Simulation summary

[r2SCAN on r2SCAN+rVV10 geometries] substrate-free ZrO2 film with a thickness of 6 cation layers, cut parallel to the (111) plane of the polar Pca21 crystal, polar axis c, with 1 × (OH⁻ added on the positive face and H⁺ added on the negative face), doped with 2 N for O and 1 O vacancy per 46 Å² cell, dopants in the outermost cation layer at the polarization's negative face (remark: not checked against measurements; includes a lasting rearrangement of the host; sensitive to the arrangement of H): change in vacuum-level offset upon doping (positive-polarization face minus negative-polarization face) = -0.23 eV